First-principles data

1. Ge3Si3N8 [P-6], neutral Ge interstitial, 28-atom cell: HSE06 theoretical maximum gap around the Fermi energy 3.227 eV, theoretical highest occupied to lowest unoccupied eigenvalue gap 0.997 eV
2. ordered Ba₀.₂₅Sr₀.₇₅MnO₃ [P-6m2, hexagonal]: PBE (remark: not the ground state) formation energy per atom -2.3 eV/atom
3. Ge2SiCN4O2 [P1]: SevenNet-l3i5 (machine-learned potential) formation energy per atom -0.6 eV/atom
4. ordered Cd₀.₅Zn₀.₅Cl₂ [P2/m, monoclinic]: PBE+D3(BJ) CBM effective mass 0.37 m0